First-principles data

PBE+D3(BJ) gives a nanosheet of Pt2Se3Te (space group P3m1) (3 layers) a mean distance to the closest neighbouring atom of 2.567 angstrom, a thickness d from the bottommost to the topmost atom of 27.14 angstrom and a mean interlayer spacing ⟨d⟩ of 9.766 angstrom.